| Compound | Space group | Case | Method | Remark | Result |
|---|---|---|---|---|---|
| orthorhombic ordered Hg0.4Zn0.6Se | Imm2, No. 44 | (100) surface plane, 8.2 Å film | r²SCAN+SOC | doubtful: it includes the strain energy of another functional's geometry | surface energy 0.30 J/m² |
| trigonal Ga2B4As3Sb3 | P3m1, No. 156 | Si substitutional on B (Si_B) (site 3 of 4), 1 in 12 | r2SCAN meta-GGA | - | lattice constant a 3.800 Å; lattice constant c 18.65 Å; mean distance from the doped site to its 4 nearest neighbours 2.541 Å; change in volume per atom 2.694 % |